B4 Ir9 La2 Pb2 in P6/mmm, hexagonal by r²SCAN → magnetic moment 0.00 Bohr magnetons per atom
RbClO₄ (rubidium perchlorate) in Cmcm, orthorhombic by r²SCAN → magnetic moment 0.00 Bohr magnetons per atom